Simulation summary

At the HSE06 ΔSCF on r²SCAN+rVV10 geometries level, a surface N atom (bonded to 2 H and Si, and to Al of the adsorbate; 0.9 Å below the adsorbate-free surface's top heavy atom) beside intact adsorbed AlMe2(OiPr) on amorphous Si₃N₄ with areal densities of 4.3 × 10¹⁴ NH₂/cm² and 4.3 × 10¹⁴ NH/cm² (areal coverage of 0.86 per square nanometer) (remark: its lab check passed, but had no case like this; one small patch, and a learned potential made the glass; the surface is metastable, as it has a lower form) shows a N 1s BE (vs. E_vac of the adsorbate-free surface, one-point calibration to experiment) of 403.46 eV and a N 1s chemical shift referenced to the substrate's own N 1s line of 2.39 eV.
According to PBEsol ΔSCF on r²SCAN+rVV10 geometries, an N atom (in C9H22N3, which has no bond to the surface; bonded to H and 2 C) of reacted N,N'-diisopropyl-N'',N''-dimethylguanidine (turned into C9H22N3 (with H from the slab, with no bond to the surface)) on α-cristobalite SiO2(101) with 4.9 single silanols per nm² (coverage 0.61 per nm²) (remark: its lab check passed, but had no case like this; other products may be lower) has a N 1s BE (vs. E_vac of the adsorbate-free surface, one-point calibration to experiment) of 405.90 eV.